Computed values

Q: What does HSE06 give for RbKCaSnO4 (P2/m) (remark: doubtful: it includes the strain energy of another functional's geometry)?
A: The formation energy referenced to the P2/m phases of K2CaSnO4 and Rb2CaSnO4 is -11.86 meV atom⁻¹.